DFT results

crystal & space group & system & functional & remark & result \\
\hline
gas-phase reaction SiH3Cl → SiH3 + Cl & - & - & a collision-limit estimate on ωB97M(2)//PBE0-D3(BJ) with Lindemann falloff & not checked against measurements & log10 of the upper limit to the rate constant in s⁻¹ at 300 °C in 100 Pa of N₂ -26.8 \\
amorphous oxide of In and Zn in the atomic ratio 1:3 & - & Zn atom (neighbours O at 1.97, 1.98 and 2.03 Å; H at 1.68 Å; nearest metal Zn at 2.91 Å; 1.68 Å from the defect) at an O vacancy holding one H (charge +1; as H on metal; the missing O was bonded to 1 In and 3 Zn; nearest metals Zn at 2.0 Å, Zn at 2.0 Å, In at 2.4 Å, Zn at 2.4 Å and Zn at 3.2 Å) & r²SCAN & such values missed their lab check; a learned potential made the glass & ⁶⁷Zn quadrupolar coupling constant C_Q 12.1 MHz; asymmetry parameter of the nuclear quadrupole interaction 0.35 \\
hydroxylated wurtzite ZnO(0001), with 5.6 bridging OH per nm² & - & Zr atom (in C6H18N3Zr; bonded to 3 N, and to 2 O of the surface) of the adsorbed product of the step O-H* + Zr(NMe2)4 → O-Zr(NMe2)3* + HNMe2, coverage 0.92 per nm² & r²SCAN ΔSCF on r²SCAN+rVV10 geometries & not checked against measurements; the slab has an unscreened polarization field; the product may have lower forms; less sure for a transition metal in a compound & core-level Zr 3d5/2 binding-energy shift (relative to Zr bonded to 4 N in gaseous Zr(NMe2)4) -1.48 eV; initial-state part of the Zr 3d5/2 shift (relative to Zr bonded to 4 N in gaseous Zr(NMe2)4) -0.73 eV; final-state (screening) part of the Zr 3d5/2 shift (relative to Zr bonded to 4 N in gaseous Zr(NMe2)4) -0.75 eV \\
the reaction TiCl3* → TiCl2* + Cl* on Si-terminated TiSi(210) (axes b < c < a) & - & - & harmonic transition-state theory on optB88-vdW//rev-vdW-DF2 & the same calculation in rev-vdW-DF2 missed its lab check on barriers & log10 of the rate constant of the forward reaction in s⁻¹ at 200 °C 5.9; log10 of the rate constant of the forward reaction in s⁻¹ at 300 °C 7.1; log10 of the rate constant of the forward reaction in s⁻¹ at 400 °C 8.0; log10 kb (s⁻¹ per site, unit coverages) at 300 °C 10.3 \\
β-Si3N4(0001) with 6.0 Cl and 6.0 NH per nm² & - & surface Si atom (bonded to 4 N; 3.2 Å below the surface's top heavy atom; one of 9 alike) & PBEsol ΔSCF on r²SCAN+rVV10 geometries & its lab check passed, but had no case like this & Si 2p3/2 core ionization energy (vacuum-level reference, calibrated using one measured peak) 106.75 eV \\
gaseous ScCl3(AsH3) & - & name: (arsine)trichloroscandium & B2GP-PLYP-D3(BJ)//ωB97X-D3(BJ) & not checked against measurements & first vertical ionization energy 10.91 eV; ionization energy (adiabatic) 9.93 eV; EA_vert 0.23 eV; adiabatic EA 1.01 eV; E(neutral) − E(anion) at the anion's equilibrium geometry 1.55 eV \\
H₂S on θ = 0.25 ML O (hcp hollows, 2×2) on Ru(0001) & - & adsorbed without dissociation, 0.99/nm² & RPA@PBEsol//r²SCAN+rVV10 & not checked against measurements & adsorption energy, negative when adsorption is favourable -1.16 eV \\
CaF₂ (calcium fluoride) & Fm-3m & (311) surface plane, fluorite-type structure, 16.4 Å slab, relaxed in the 1×1 cell, a corrugated cut whose sides interlock by 0.82 Å, with F outermost on both sides, for the F atom 2.43 Å below the outermost atom & r²SCAN & - & outward displacement from the ideal bulk position -0.12 Å; displacement parallel to the surface from the ideal bulk site 0.08 Å; QTAIM atomic charge -0.84 e; shortest F-Ca interatomic distance 2.232 Å \\